{"compound": "Zr6Si", "space_group": "I4/mmm, No. 139", "method": "DFT-r2SCAN", "heat of formation [eV atom⁻¹]": -0.13}
{"compound": "Bi2NbO5", "space_group": "P2/c", "method": "r²SCAN+rVV10", "heat of formation [eV atom⁻¹]": -2.01}
{"compound": "Cu2SeO6", "space_group": "C2/m, No. 12", "method": "r²SCAN+rVV10", "heat of formation [eV atom⁻¹]": -0.59}
{"compound": "FeRuP3", "space_group": "Pmn21, No. 31", "method": "r²SCAN+rVV10", "heat of formation [eV atom⁻¹]": -0.59}